crystal	case	method	remark	infrared intensity per cell for polarization perpendicular to the surface [km/mol]
α-cristobalite SiO2(101) with 4.9 single silanols per nm²	band of the Ru-C stretch of CH2 bonded to C and Ru (mixed with the skeletal bend at C bonded to three C and Ru; 2 modes per cell) at the reacting site after the step O-H* + Ru(EtCp)(dmpd) → O-Ru(dmpd)* + EtCpH (dmpd = 2,4-dimethylpentadienyl), 1.6 nm² cell	GGA-PBEsol	not checked against measurements; the product may have lower forms	1.0